DFT results

formula	space group	functional	remark	magnetic moment per atom [μB per atom]	measured
CuZn2Te3	Cmc2_1, no. 36	PBE	-	0.00	-
PrHoAl4	Immm, no. 71	r2SCAN	4f moments left out	0.00	Ho0.5Pr0.5Al2 (alloy): saturation moment per atom = 1.13 μB (4.2 K)